DFT results

* bismuth telluride, free-standing 2D crystal, uniaxial strain of +2% parallel to the shortest primitive vector: HSE06@PBE CBM depth below vacuum 4.30 eV
* AlIn₄GaSe₆, free-standing 2D crystal: HSE06@PBE (remark: doubtful) CBM depth below vacuum 4.10 eV
* ordered Sn₀.₅Ge₀.₅Sb₂Se₂Te₂, free-standing 2D crystal: HSE06@PBE (remark: doubtful: the step to a band edge, which was taken from another method's bands, may not hold here) CBM depth below vacuum 4.51 eV
* Mo2S3Se, sheet: HSE06@PBE (remark: doubtful) CBM depth below vacuum 3.57 eV
* GeBiSbSe₄, free-standing 2D crystal: GGA-PBE CBM depth below vacuum 4.77 eV
* cadmium iodide, free-standing 2D crystal: HSE06@PBE CBM depth below vacuum 3.58 eV
* MoTe2, sheet: GGA-PBEsol CBM depth below vacuum 3.74 eV
* ordered In₀.₅Ga₀.₅S, free-standing 2D crystal, biaxial strain ε∥ = -3%: PW91 (remark: doubtful) CBM depth below vacuum 4.13 eV